When the neutral lanthanum vacancy in AgPd2La3 (No. 167) (24-atom cell) is calculated with r2SCAN meta-GGA, the DOS within ~0.4 eV of E_F is 0.845 states/eV per atom.
When a mercury atom occupying an indium lattice site in InZn3Ca2 (No. 8) (1 in 4) is calculated with r2SCAN+SOC, the DOS within ~0.4 eV of E_F is 0.458 states/eV per atom.
When the (001) facet of In2PdCa (No. 63) (11.6 Å film) is calculated with r2SCAN+SOC, the electron work function is 4.14 eV.
We ran HSE06 hybrid DFT on a calcium atom occupying a strontium lattice site in Mg5Sr (No. 191) (1 in 12) and found that its DOS within ~0.4 eV of E_F is 0.492 states/eV per atom.
When Zn4Hg3CdTe8 (No. 25) is calculated with HSE06 hybrid DFT, the calculated maximum gap around the Fermi energy is 1.026 eV and the calculated HOMO-LUMO energy gap ΔE_HL is 1.026 eV.
We ran DFT (PBEsol) on the (100) surface of CoTeO3 (Pnma) (12.0 Å film) (remark: not the ground state; doubtful: the gap is so narrow that the bands may be crossed or inverted) and found that its calculated VBM–CBM gap is 0.05 eV.
When the (001) facet of Ru2GdB2 (No. 70) (9.7 Å film) is calculated with DFT (PBEsol), the mean distance to the closest neighbouring atom is 2.150 Å, the distance between the top and bottom atomic planes of the slab is 9.041 Å and the minimum interatomic distance is 1.933 Å.
We ran rev-vdW-DF2 on the (001) surface of rock-salt AgF (Fm-3m) (9.8 Å film) and found that its conduction band minimum below the vacuum level is 6.36 eV.